gaseous Nb(OEt)2, name: diethoxoniobium | G0W0@ωB97X-D3(BJ)//ωB97X-D3(BJ) (remark: not checked against measurements) | BE of occupied level 7 (levels counted from the highest, degeneracies grouped): 13.6 eV | BE of occupied level 8 (levels counted from the highest, degeneracies grouped): 14.1 eV | BE of occupied level 9 (levels counted from the highest, degeneracies grouped): 14.5 eV | BE of occupied level 10 (levels counted from the highest, degeneracies grouped): 15.3 eV | BE of occupied level 11 (levels counted from the highest, degeneracies grouped): 16.0 eV | BE of occupied level 12 (levels counted from the highest, degeneracies grouped): 16.3 eV
gaseous TiH2Cl2, name: dichlorodihydridotitanium | G0W0@ωB97X-D3(BJ)//ωB97X-D3(BJ) (remark: not checked against measurements) | BE of occupied level 7 (levels counted from the highest, degeneracies grouped): 13.9 eV | BE of occupied level 8 (levels counted from the highest, degeneracies grouped): 24.9 eV
gaseous AsHMe2, name: dimethylarsine | G0W0@ωB97X-D3(BJ)//ωB97X-D3(BJ) (remark: not checked against measurements) | BE of occupied level 7 (levels counted from the highest, degeneracies grouped): 22.4 eV | BE of occupied level 8 (levels counted from the highest, degeneracies grouped): 23.4 eV
gaseous PHCl, name: chlorohydridophosphorus | G0W0@ωB97X-D3(BJ)//ωB97X-D3(BJ) (remark: not checked against measurements) | BE of occupied level 7 (levels counted from the highest, degeneracies grouped): 14.7 eV | BE of occupied level 8 (levels counted from the highest, degeneracies grouped): 19.4 eV | BE of occupied level 9 (levels counted from the highest, degeneracies grouped): 20.2 eV | BE of occupied level 10 (levels counted from the highest, degeneracies grouped): 26.2 eV
gaseous PhCF3, name: trifluoromethylbenzene | G0W0@ωB97X-D3(BJ)//ωB97X-D3(BJ) | BE of occupied level 7 (levels counted from the highest, degeneracies grouped): 15.1 eV | BE of occupied level 8 (levels counted from the highest, degeneracies grouped): 15.4 eV | BE of occupied level 9 (levels counted from the highest, degeneracies grouped): 15.5 eV | BE of occupied level 10 (levels counted from the highest, degeneracies grouped): 16.0 eV | BE of occupied level 11 (levels counted from the highest, degeneracies grouped): 16.0 eV | BE of occupied level 12 (levels counted from the highest, degeneracies grouped): 16.5 eV
gaseous SiOBr, name: bromooxosilicon | G0W0@ωB97X-D3(BJ)//ωB97X-D3(BJ) (remark: not checked against measurements) | BE of occupied level 7 (levels counted from the highest, degeneracies grouped): 13.0 eV | BE of occupied level 8 (levels counted from the highest, degeneracies grouped): 13.8 eV | BE of occupied level 9 (levels counted from the highest, degeneracies grouped): 15.9 eV | BE of occupied level 10 (levels counted from the highest, degeneracies grouped): 16.6 eV | BE of occupied level 11 (levels counted from the highest, degeneracies grouped): 25.3 eV | BE of occupied level 12 (levels counted from the highest, degeneracies grouped): 28.8 eV
gaseous MnBr(CO)2, name: bromodicarbonylmanganese | G0W0@ωB97X-D3(BJ)//ωB97X-D3(BJ) (remark: not checked against measurements) | BE of occupied level 7 (levels counted from the highest, degeneracies grouped): 10.8 eV | BE of occupied level 8 (levels counted from the highest, degeneracies grouped): 11.2 eV | BE of occupied level 9 (levels counted from the highest, degeneracies grouped): 11.5 eV | BE of occupied level 10 (levels counted from the highest, degeneracies grouped): 11.6 eV | BE of occupied level 11 (levels counted from the highest, degeneracies grouped): 11.7 eV | BE of occupied level 12 (levels counted from the highest, degeneracies grouped): 15.4 eV
gaseous GeHEt3, name: triethylgermane | G0W0@ωB97X-D3(BJ)//ωB97X-D3(BJ) | BE of occupied level 7 (levels counted from the highest, degeneracies grouped): 13.9 eV | BE of occupied level 8 (levels counted from the highest, degeneracies grouped): 14.5 eV | BE of occupied level 9 (levels counted from the highest, degeneracies grouped): 15.0 eV | BE of occupied level 10 (levels counted from the highest, degeneracies grouped): 15.5 eV | BE of occupied level 11 (levels counted from the highest, degeneracies grouped): 16.6 eV | BE of occupied level 12 (levels counted from the highest, degeneracies grouped): 20.0 eV
gaseous TiCl4(CO), name: carbonyltetrachlorotitanium | G0W0@ωB97X-D3(BJ)//ωB97X-D3(BJ) (remark: not checked against measurements) | BE of occupied level 7 (levels counted from the highest, degeneracies grouped): 15.8 eV | BE of occupied level 8 (levels counted from the highest, degeneracies grouped): 17.6 eV | BE of occupied level 9 (levels counted from the highest, degeneracies grouped): 20.5 eV | BE of occupied level 10 (levels counted from the highest, degeneracies grouped): 25.0 eV | BE of occupied level 11 (levels counted from the highest, degeneracies grouped): 25.5 eV | BE of occupied level 12 (levels counted from the highest, degeneracies grouped): 36.6 eV
gaseous SbFBr, name: bromofluoroantimony | G0W0@ωB97X-D3(BJ)//ωB97X-D3(BJ) (remark: not checked against measurements) | BE of occupied level 7 (levels counted from the highest, degeneracies grouped): 14.4 eV | BE of occupied level 8 (levels counted from the highest, degeneracies grouped): 14.5 eV | BE of occupied level 9 (levels counted from the highest, degeneracies grouped): 14.7 eV | BE of occupied level 10 (levels counted from the highest, degeneracies grouped): 14.9 eV | BE of occupied level 11 (levels counted from the highest, degeneracies grouped): 14.9 eV | BE of occupied level 12 (levels counted from the highest, degeneracies grouped): 18.0 eV
gaseous Ta(O)H2, name: dihydridooxotantalum | G0W0@ωB97X-D3(BJ)//ωB97X-D3(BJ) (remark: not checked against measurements) | BE of occupied level 7 (levels counted from the highest, degeneracies grouped): 27.7 eV
gaseous Ti(tBu)Cl3, name: (tert-butyl)trichlorotitanium | G0W0@ωB97X-D3(BJ)//ωB97X-D3(BJ) (remark: not checked against measurements) | BE of occupied level 7 (levels counted from the highest, degeneracies grouped): 12.9 eV | BE of occupied level 8 (levels counted from the highest, degeneracies grouped): 13.3 eV | BE of occupied level 9 (levels counted from the highest, degeneracies grouped): 13.8 eV | BE of occupied level 10 (levels counted from the highest, degeneracies grouped): 14.3 eV | BE of occupied level 11 (levels counted from the highest, degeneracies grouped): 15.7 eV | BE of occupied level 12 (levels counted from the highest, degeneracies grouped): 16.1 eV
gaseous GaHF, name: fluorohydridogallium | G0W0@ωB97X-D3(BJ)//ωB97X-D3(BJ) (remark: not checked against measurements) | BE of occupied level 7 (levels counted from the highest, degeneracies grouped): 16.3 eV | BE of occupied level 8 (levels counted from the highest, degeneracies grouped): 27.4 eV | BE of occupied level 9 (levels counted from the highest, degeneracies grouped): 35.1 eV
gaseous Mo(EtCp)2H2, name: bis(ethylcyclopentadienyl)dihydridomolybdenum | G0W0@ωB97X-D3(BJ)//ωB97X-D3(BJ) (remark: not checked against measurements) | BE of occupied level 7 (levels counted from the highest, degeneracies grouped): 9.6 eV | BE of occupied level 8 (levels counted from the highest, degeneracies grouped): 12.1 eV | BE of occupied level 9 (levels counted from the highest, degeneracies grouped): 12.2 eV | BE of occupied level 10 (levels counted from the highest, degeneracies grouped): 12.6 eV | BE of occupied level 11 (levels counted from the highest, degeneracies grouped): 13.1 eV | BE of occupied level 12 (levels counted from the highest, degeneracies grouped): 13.7 eV
gaseous RuHF, name: fluorohydridoruthenium | G0W0@ωB97X-D3(BJ)//ωB97X-D3(BJ) (remark: not checked against measurements; a ground state's spin is unsure) | BE of occupied level 7 (levels counted from the highest, degeneracies grouped): 12.5 eV | BE of occupied level 8 (levels counted from the highest, degeneracies grouped): 12.9 eV | BE of occupied level 9 (levels counted from the highest, degeneracies grouped): 13.6 eV | BE of occupied level 10 (levels counted from the highest, degeneracies grouped): 14.8 eV | BE of occupied level 11 (levels counted from the highest, degeneracies grouped): 15.9 eV | BE of occupied level 12 (levels counted from the highest, degeneracies grouped): 34.8 eV
gaseous Si(NMe2)(OMe)2, name: (dimethylamido)dimethoxosilicon | G0W0@ωB97X-D3(BJ)//ωB97X-D3(BJ) (remark: not checked against measurements) | BE of occupied level 7 (levels counted from the highest, degeneracies grouped): 12.0 eV | BE of occupied level 8 (levels counted from the highest, degeneracies grouped): 12.2 eV | BE of occupied level 9 (levels counted from the highest, degeneracies grouped): 13.1 eV | BE of occupied level 10 (levels counted from the highest, degeneracies grouped): 13.2 eV | BE of occupied level 11 (levels counted from the highest, degeneracies grouped): 13.9 eV | BE of occupied level 12 (levels counted from the highest, degeneracies grouped): 14.9 eV
gaseous MoO(Me-amd)2, name: bis(N,N'-dimethylacetamidinato)oxomolybdenum | G0W0@ωB97X-D3(BJ)//ωB97X-D3(BJ) (remark: not checked against measurements) | BE of occupied level 7 (levels counted from the highest, degeneracies grouped): 11.3 eV | BE of occupied level 8 (levels counted from the highest, degeneracies grouped): 11.6 eV | BE of occupied level 9 (levels counted from the highest, degeneracies grouped): 11.7 eV | BE of occupied level 10 (levels counted from the highest, degeneracies grouped): 12.1 eV | BE of occupied level 11 (levels counted from the highest, degeneracies grouped): 12.3 eV | BE of occupied level 12 (levels counted from the highest, degeneracies grouped): 13.6 eV
gaseous Mo(iPrCp)2H2, name: dihydridobis(isopropylcyclopentadienyl)molybdenum | G0W0@ωB97X-D3(BJ)//ωB97X-D3(BJ) (remark: not checked against measurements) | BE of occupied level 7 (levels counted from the highest, degeneracies grouped): 9.6 eV | BE of occupied level 8 (levels counted from the highest, degeneracies grouped): 11.7 eV | BE of occupied level 9 (levels counted from the highest, degeneracies grouped): 11.8 eV | BE of occupied level 10 (levels counted from the highest, degeneracies grouped): 12.0 eV | BE of occupied level 11 (levels counted from the highest, degeneracies grouped): 12.4 eV | BE of occupied level 12 (levels counted from the highest, degeneracies grouped): 13.0 eV
gaseous SiCl(NH2), name: amidochlorosilicon | G0W0@ωB97X-D3(BJ)//ωB97X-D3(BJ) | BE of occupied level 7 (levels counted from the highest, degeneracies grouped): 17.6 eV
gaseous Ir(thd)(CO), name: carbonyl(2,2,6,6-tetramethyl-3,5-heptanedionato)iridium | G0W0@ωB97X-D3(BJ)//ωB97X-D3(BJ) (remark: not checked against measurements) | BE of occupied level 7 (levels counted from the highest, degeneracies grouped): 11.5 eV | BE of occupied level 8 (levels counted from the highest, degeneracies grouped): 12.0 eV | BE of occupied level 9 (levels counted from the highest, degeneracies grouped): 13.0 eV | BE of occupied level 10 (levels counted from the highest, degeneracies grouped): 13.2 eV | BE of occupied level 11 (levels counted from the highest, degeneracies grouped): 13.3 eV | BE of occupied level 12 (levels counted from the highest, degeneracies grouped): 13.5 eV
gaseous APTES, name: (3-aminopropyl)triethoxysilane | G0W0@ωB97X-D3(BJ)//ωB97X-D3(BJ) | BE of occupied level 7 (levels counted from the highest, degeneracies grouped): 11.9 eV | BE of occupied level 8 (levels counted from the highest, degeneracies grouped): 12.2 eV | BE of occupied level 9 (levels counted from the highest, degeneracies grouped): 12.6 eV | BE of occupied level 10 (levels counted from the highest, degeneracies grouped): 13.4 eV | BE of occupied level 11 (levels counted from the highest, degeneracies grouped): 13.7 eV | BE of occupied level 12 (levels counted from the highest, degeneracies grouped): 13.9 eV
gaseous CF2ICF2I, name: tetrafluoro-1,2-diiodoethane | G0W0@ωB97X-D3(BJ)//ωB97X-D3(BJ) | BE of occupied level 7 (levels counted from the highest, degeneracies grouped): 16.1 eV | BE of occupied level 8 (levels counted from the highest, degeneracies grouped): 16.7 eV | BE of occupied level 9 (levels counted from the highest, degeneracies grouped): 17.3 eV | BE of occupied level 10 (levels counted from the highest, degeneracies grouped): 18.2 eV | BE of occupied level 11 (levels counted from the highest, degeneracies grouped): 18.6 eV | BE of occupied level 12 (levels counted from the highest, degeneracies grouped): 19.5 eV
gaseous WOCl3, name: trichlorooxotungsten | G0W0@ωB97X-D3(BJ)//ωB97X-D3(BJ) (remark: not checked against measurements) | BE of occupied level 7 (levels counted from the highest, degeneracies grouped): 13.2 eV | BE of occupied level 8 (levels counted from the highest, degeneracies grouped): 13.3 eV | BE of occupied level 9 (levels counted from the highest, degeneracies grouped): 13.6 eV | BE of occupied level 10 (levels counted from the highest, degeneracies grouped): 14.1 eV | BE of occupied level 11 (levels counted from the highest, degeneracies grouped): 14.5 eV | BE of occupied level 12 (levels counted from the highest, degeneracies grouped): 14.6 eV
gaseous Zn(CF3), name: (trifluoromethyl)zinc | G0W0@ωB97X-D3(BJ)//ωB97X-D3(BJ) (remark: not checked against measurements) | BE of occupied level 7 (levels counted from the highest, degeneracies grouped): 17.5 eV | BE of occupied level 8 (levels counted from the highest, degeneracies grouped): 17.9 eV | BE of occupied level 9 (levels counted from the highest, degeneracies grouped): 18.8 eV | BE of occupied level 10 (levels counted from the highest, degeneracies grouped): 19.2 eV | BE of occupied level 11 (levels counted from the highest, degeneracies grouped): 19.5 eV | BE of occupied level 12 (levels counted from the highest, degeneracies grouped): 22.8 eV